DFT results

| compound | space group | case | functional | remark | result | measured |
|---|---|---|---|---|---|---|
| AlHg2LiSe4 | I-42m | - | PET-OMat-S (machine-learned potential) | - | G_VRH 15.93 GPa; E_Hill 41.91 GPa; C11 52.22 GPa; C12 29.54 GPa; C13 32.04 GPa; C33 48.77 GPa | - |
| AsBaLi2P | I4mm | - | HSE06 hybrid DFT | - | calculated band gap 0.85 eV | - |
| La3NbO7 | Cmcm | uniaxially strained by +2.4% along [010] | MACE-MPA-0 (machine-learned potential) | - | strain energy 3.415 meV per atom; σ (uniaxial, tension positive) 2.965 GPa | - |
| Bi2O6RuTi | C2/m | - | TPSS | - | average DOS within approximately ±0.2 eV of the Fermi level 0.353 states/eV per atom | - |
| H5Rb2Ti | P4/mmm | - | r2SCAN meta-GGA | - | volumetric mass density 2.367 g cm⁻³; mean nearest-neighbor separation 2.151 angstrom; lattice parameter a 6.467 angstrom; cell length c 3.754 angstrom; average distance from the H site to the atoms in its nearest-neighbour shell 1.873 angstrom | - |
| MgPt4PdSb | P4/mmm | +0.75% biaxial strain in the (001) plane | HSEsol | - | average DOS within approximately ±0.2 eV of the Fermi level 0.262 states/eV per atom | - |
| Ag5K7O16Sb4 | P2 | - | HSE06 hybrid DFT | - | calculated direct gap E_g,dir 2.765 eV | - |
| AlCoCuNi | Pmmm | - | HSE06 hybrid DFT | doubtful | G_VRH 53.58 GPa; E_Hill 142.7 GPa; isotropic Poisson ratio (VRH) 0.332; longitudinal wave velocity of the polycrystalline aggregate 5.430 km s⁻¹; transverse acoustic velocity v_T in polycrystalline form 2.727 km s⁻¹; Θ_D (elastic) 397.8 K | - |
| F3PS | Pmn21 | under 6 GPa | rev-vdW-DF2 | - | directional harmonic mean hole mass ⟨1/m_h*⟩⁻¹ 1.458 m_e | - |
| chalcopyrite AgInTe2 | - | - | HSE12 | - | calculated direct gap E_g,dir 1.252 eV | smallest direct gap 1.12 eV (300 K, absorption) |
| CaI4Na2 | C2/m | - | EV93 | doubtful | CBM effective mass 0.92 m_e | - |
| Hg3Zn2S5 | I-4m2 | +1% uniaxial strain along [001], other dimensions held | HSE06 hybrid DFT | - | mean nearest-neighbor separation 2.454 angstrom; smallest first-neighbour distance of sulfur 2.383 angstrom; d_max from S to its first coordination shell 2.562 angstrom | - |